Calculated properties

Crystal & Space group & System & Functional & Remark & Electron affinity [eV] \\
\hline
BaPtTeO$_6$ & P312 & (11$\bar{2}$0) facet, film thickness 7.9 Å & DFT-r2SCAN & doubtful: the cells may differ in a second way, such as a distortion that only some of them made, so their differences needn't come from the stated change & 4.93 \\
In3Ga2As2Sb3 & I-4m2 & (100) surface, 6.6 Å film & HISS & - & 4.50 \\
KCd$_2$F$_5$ & Immm & (100) facet, film thickness 8.7 Å & r2SCAN+D3(BJ)-ATM & - & 3.26 \\
LiSrP & P-6m2 & (11-20) surface, 6.4 Å film & r2SCAN+D4+SOC & - & 2.79 \\
RhAsP & P21/c & (100) surface, 10.9 Å film & DFT-HSE06 & - & 5.13 \\
CaMnF$_6$ & C2/m & (010) facet, film thickness 5.7 Å & r2SCAN+rVV10 & - & 5.53 \\
CuI & - & neutral iodine on the copper site in a sheet, 36-atom supercell & HISS & doubtful: a label or description may not fit the structure that was computed & 5.92 \\
Al2CS & I-42d & (110) surface, 10.6 Å film & rMS-RPBEl & - & 3.48 \\
InAlSe$_2$ & P$\bar{1}$ & (010) facet, film thickness 5.0 Å & DFT-r2SCAN & - & 3.61 \\
MgHg2Zn2Te5 & I-4m2 & (100) surface, 4.5 Å film & DFT-HSE06 & - & 3.32 \\
HgS & Pmn21 & (100) surface, 15.3 Å film & DFT-HSE06 & - & 4.43 \\
KMg2Cd2As3 & R-3m & (11-20) surface, 11.0 Å film & DFT (LDA) & - & 3.92 \\
HfTeH$_2$ & R3m & (11$\bar{2}$0) facet, film thickness 7.1 Å & DFT-HSE06 & - & 3.61 \\
Sr$_2$ZnO$_2$I$_2$ & I4/mmm & 2D sheet, 2 layers thick & DFT (LDA) & - & 4.03 \\
Cd$_2$ZnSe$_3$ & Cmc2$_1$ & (110) facet, film thickness 12.3 Å & DFT-r2SCAN & - & 4.17 \\
YSc$_4$N$_5$ & I4/m & (100) facet, film thickness 14.4 Å & rev-vdW-DF2 & - & 3.48 \\
RbAu$_2$PSe$_4$ & I222 & (010) facet, film thickness 4.0 Å & DFT-HSE06 & - & 2.87 \\
CaBiO$_2$I & I4mm & (100) facet, film thickness 4.0 Å & DFT-r2SCAN & - & 2.87 \\
InGaO$_2$ & R$\bar{3}$m & (11$\bar{2}$0) facet, film thickness 4.5 Å & DFT-HSE06 & - & 4.16 \\
MgPb$_2$I$_6$ & C2/m & 2D sheet, 1L & HSE06+D3 & - & 3.32 \\
Ga6Te2Se3S & Cm & sheet, 1 layer & SCAN+rVV10 & doubtful & 3.69 \\
TaMoSe$_4$ & Cm & 2D sheet, 2 layers thick & HSE06+D3(BJ) & doubtful: this k-mesh is coarse for a metal & 5.36 \\
Pb4CdS5 & Immm & (100) surface, 8.2 Å film & DFT-r2SCAN & - & 3.23 \\
AlAsSiS & - & 2D sheet & DFT (LDA) & doubtful & 4.00 \\
Mg3N2 & R-3c & (11-20) surface, 8.1 Å film & DFT-PBEsol & - & 2.55 \\
ZnGaNO & Pmc21 & (010) surface, 11.2 Å film & DFT-r2SCAN & - & 4.49 \\
RbHgF$_2$Br & P2$_1$/m & (110) facet, film thickness 3.9 Å & DFT-r2SCAN & - & 3.69 \\
InBiS$_2$ & C2/m & (010) facet, film thickness 7.4 Å & HISS & doubtful: this k-mesh is coarse for a metal & 4.41 \\
Li$_4$OBr$_2$ & I4/mmm & (100) facet, film thickness 7.8 Å & DFT-r2SCAN & - & 1.39 \\
CdClI & P2$_1$/m & 2D sheet, 1L & r2SCAN+D3(BJ) & - & 3.33 \\
BaYCuSe$_3$ & P2$_1$/m & (010) facet, film thickness 4.1 Å & HISS & - & 2.61 \\
Ba2Se3 & Cmc21 & (010) surface, 8.8 Å film & DFT-HSE06 & - & 3.48 \\